DFT results

ZrPtSe4 (zirconium platinum selenide) (C2/m, #12) by DFT (LDA) (remark: doubtful: it includes the strain energy of another functional's geometry) → formation energy -0.83 eV/atom
beta′-MoO3 (P21/c, #14) by DFT-r2SCAN → formation energy -2.07 eV/atom [measured: MoO3 (orthorhombic, Pnma): formation enthalpy = -745.17 kJ/mol (298.15 K, combustion calorimetry)]
Co2Al3Si (cobalt aluminum silicide) (Fd-3m, #227) by DFT-PBEsol → formation energy -0.56 eV/atom
intermetallic SmTl3 (Pm-3m, #221) by SevenNet-l3i5 (machine-learned potential) → formation energy -0.29 eV/atom [measured: formation enthalpy = -37.91 kcal/mol (AuCu3 type, 298 K, DTA)]
intermetallic Ir3PtGa4 (P4/mmm, #123) by DFT-r2SCAN → formation energy -0.46 eV/atom
ordered Ge1.5Si1.5C4 (R3m, #160) by DFT-HSE06 (remark: doubtful: it includes the strain energy of another functional's geometry) → formation energy 0.33 eV/atom
Pb4SnSeTe4 (R-3m) by SOGGA (remark: doubtful: it includes the strain energy of another functional's geometry) → formation energy -0.35 eV/atom
In3Al3N5As (Cm, #8) by BLYP (remark: doubtful: it includes the strain energy of another functional's geometry) → formation energy -0.46 eV/atom
intermetallic Nb2Fe (I4/mcm, #140) by PET-OMat-S (machine-learned potential) → formation energy -0.03 eV/atom
Y2Sc3GaN6 (C2/m) by r2SCAN+SOC → formation energy -1.68 eV/atom
Cu2MoSe4 (copper molybdenum selenide) (I-42m, #121) by optB86b-vdW (remark: doubtful: it includes the strain energy of another functional's geometry) → formation energy -0.30 eV/atom
Ca2RuIrO6 (calcium ruthenium iridium oxide) (C2/m, #12) by rMS-RPBEl (remark: doubtful: it includes the strain energy of another functional's geometry) → formation energy -1.54 eV/atom
Na2MgSnSe4 (sodium magnesium tin selenide) (I-4, #82) by PET-OMat-S (machine-learned potential) (remark: doubtful: it relaxed to a cell whose proportions differ from the given one's by over 8%) → formation energy -0.91 eV/atom
K8CoCuP4 (potassium cobalt copper phosphide) (P2/m, #10) by DFT-PBEsol → formation energy -0.20 eV/atom
BaCu2P2 (barium copper phosphide) (I4/mmm, #139) by vdW-DF2 (remark: doubtful: it includes the strain energy of another functional's geometry) → formation energy -0.47 eV/atom
Mg2HgZnS4 (magnesium mercury zinc sulfide) (P3m1, #156) by DFT-r2SCAN → formation energy -1.12 eV/atom